Computed values

CuPd₆Mg₃ (space group P2₁/m) by r²SCAN → mean Bader effective charge QB of Mg 1.59 e, mean Bader effective charge QB of Pd -0.82 e, mean Bader effective charge QB of Cu 0.15 e
SnGe₂Br₆ (space group P3̄m1), Sn-119 Mossbauer data by r2SCAN+rVV10 → δ(Sn) relative to CaSnO₃ or SnO₂ 4.26 mm/s, Mössbauer quadrupole splitting of tin 0.00 mm/s, Vzz(Sn) 0.012 ×10²¹ V/m², ηQ(Sn) 0.00
Y3PdPt2Sn3 (space group P-62m) by r²SCAN → average Bader volume per Y atom 15.2 Å^3, average Bader volume per Pd atom 21.4 Å^3, average Bader volume per Pt atom 28.5 Å^3, average Bader volume per Sn atom 23.6 Å^3
Sr₂NI (space group R3̄m) by HSE → computed min. direct gap 2.84 eV, computed electronic band gap Eg with SOC included 2.83 eV, computed direct band gap with SOC 2.83 eV
CaY2Ag3In3 (space group Amm2) by r²SCAN → Drude plasma frequency 3.60 eV, √⟨v_F²⟩ 4.84 ×10⁵ m/s, ρ0 × λ 19.8 ×10⁻¹⁶ Ω m², ħω_p,min 2.64 eV, maximum plasma energy ħω_p 4.95 eV, ρλ along the most favorable axis 11.2 ×10⁻¹⁶ Ω m²
PuSrCs₂O₄ (space group P2/m) by r2SCAN shifted to the HSE06 gap → refractive index in the long-wavelength limit 1.91, high-frequency dielectric constant ε∞ 3.64, RI at 589 nm 1.95, birefringence Δn at long wavelengths 0.111, Δn(589 nm) 0.126, Abbe number (νd) 26
Cu₃Pd₄La₂ (space group Cmce) by r²SCAN → V/N 18.0 A^3/atom
NaMnZrS3 (space group Cmcm) by r²SCAN → ρ × λ (worst axis) 400 ×10⁻¹⁶ Ω m², spin polarization P of the electric current -100 %
SnAg₄Ca₅ (space group P4/mmm) by r²SCAN → compression modulus 41 GPa
C₂₂H₃₂Na₂O₁₆ (space group P1̄) by r2SCAN+rVV10 → m*h (24° off [110]) 35 m₀
YZr2Nb (space group P4/mmm) by r²SCAN → average Bader volume per Y atom 20.9 Å^3, average Bader volume per Zr atom 24.7 Å^3, average Bader volume per Nb atom 26.0 Å^3
Ta₄CoTe₄ (space group Pbam) by r2SCAN+rVV10 → n(Te 5p) per atom summed over filled states 4.3, EF-referenced center of mass of the occupied Te 5p partial DOS -3.16 eV
YScGe2 (space group Pmc21) by r²SCAN → average Bader volume per Y atom 16.2 Å^3, average Bader volume per Sc atom 13.1 Å^3, average Bader volume per Ge atom 27.2 Å^3
C₁₅H₁₀BBrF₂N₂ (space group P1̄) by r2SCAN+rVV10 → C–H nearest-neighbor distance 1.08 Å, C–N nearest-neighbor distance 1.34 Å, dNN(C–C) 1.38 Å, B–F nearest-neighbor distance 1.39 Å, C–Br nearest-neighbor distance 1.90 Å
C6H6CuN8O4 (space group P21/c) by r2SCAN+rVV10 → mean Bader effective charge QB of Cu 1.20 e, mean Bader effective charge QB of C 1.06 e, mean Bader effective charge QB of O -1.24 e, mean Bader effective charge QB of N -0.45 e, mean Bader effective charge QB of H 0.17 e
Rb2ThSi3O9 (space group P63/m) by r²SCAN → hole effective mass in the ab plane 23 m₀, hole effective mass along the c axis 1.4 m₀